First-principles data

formula	case	functional	remark	dissociation energy at 0 K [eV]
gas-phase dissociation Al(Me-amd) → Al + Me-amd	Me-amd: N,N'-dimethylacetamidinato	B2GP-PLYP-D3(BJ)//ωB97X-D3(BJ)	not checked against measurements	4.45
the gas-phase dissociation Mo(CO)(CNMe) → Mo(CO) + CNMe	CNMe: methyl isocyanide	B2GP-PLYP-D3(BJ)//ωB97X-D3(BJ)	not checked against measurements; a ground state's spin is unsure	2.13
gas-phase dissociation BHMeCl → BMeCl + H	-	ωB97M-V//ωB97X-D3(BJ)	not checked against measurements	4.48
gas-phase dissociation ZnMe(SiMe3) → Zn(SiMe3) + CH3	-	B2GP-PLYP-D3(BJ)//ωB97X-D3(BJ)	not checked against measurements	2.88
gas-phase dissociation Ni(CO)2(CNMe) → Ni(CO)2 + CNMe	CNMe: methyl isocyanide	r²SCAN-D4//ωB97X-D3(BJ)	not checked against measurements	1.85
homolytic cleavage of the Ru–Cl bond in gaseous RuCl	-	CCSD(T)//ωB97X-D3(BJ)	not checked against measurements; includes a large, rough spin-orbit shift; an atom's spin-orbit lowering may be too small	3.64
the gas-phase dissociation MoEtCl3 → MoCl3 + C2H5	-	r²SCAN-D4//ωB97X-D3(BJ)	not checked against measurements	2.20
gas-phase dissociation AlMe3(NH3) → AlMe3 + NH3	-	B2GP-PLYP-D3(BJ)//ωB97X-D3(BJ)	not checked against measurements	0.98
reaction CHF2CHF2(g) → CHF2CHF(g) + F(g)	parent molecule: 1,1,2,2-tetrafluoroethane	ωB97M-V//ωB97X-D3(BJ)	not checked against measurements	5.09
the gas-phase dissociation Ni(CO)3(PH3) → Ni(CO)3 + PH3	-	r²SCAN-D4//ωB97X-D3(BJ)	not checked against measurements	1.13
gas-phase dissociation SiH3CH2SiH2Me → SiH3CH2SiH2 + CH3	parent molecule: 1,3-disilabutane	B2GP-PLYP-D3(BJ)//ωB97X-D3(BJ)	not checked against measurements	3.70
W(CO)2(PH3)(g) dissociating to W(CO)2(g) and PH3(g)	-	ωB97M-V//ωB97X-D3(BJ)	not checked against measurements	1.85
reaction SiBrI(g) → SiBr(g) + I(g)	-	ωB97M-V//ωB97X-D3(BJ)	not checked against measurements	2.88
gas-phase dissociation Nb(NtBu)Cl2 → Nb(NtBu)Cl + Cl	-	B2GP-PLYP-D3(BJ)//ωB97X-D3(BJ)	not checked against measurements	5.03
reaction MoO2Br2(g) → MoOBr2(g) + O(g)	-	r²SCAN-D4//ωB97X-D3(BJ)	not checked against measurements	6.38
gas-phase dissociation Co(CO)(NO)(NCMe) → Co(CO)(NCMe) + NO	NCMe: acetonitrile	B2GP-PLYP-D3(BJ)//ωB97X-D3(BJ)	not checked against measurements; the double hybrid and the other functionals disagree; spin-contaminated	0.71